Computed values

When the first intermediate in the aqueous cleavage of the Ga-O bond of Ga(OH)2(H2O)-OSi(OH)3 (a cluster model of a silicate of Ga) by HF (3 further explicit waters, etchant at 1 mol/L, a path on which the metal first binds the new group; at this point: with the bond whole and a new group other than water on the metal) is calculated with B3LYP-D4/C-PCM, the Ga-O distance (bond to the leaving group) is 1.821 Å, the Ga-F distance (new bond) is 1.812 Å and the angle between the new bond and the bond to the leaving group is 110 degrees.